{"compound": "the third transition state in the aqueous cleavage of the Si-P bond of SiF3-PH2 (a cluster model of phosphorus-doped silicon) by F⁻", "system": "3 further explicit waters, etchant at 1 mol/L, associative path; at this point: Si-P breaks and 3 H transfers", "method": "B3LYP-D4/C-PCM", "length of the Si–P bond to the leaving group [angstrom]": 2.425, "imaginary-mode frequency ν_i (magnitude) [cm⁻¹]": 192}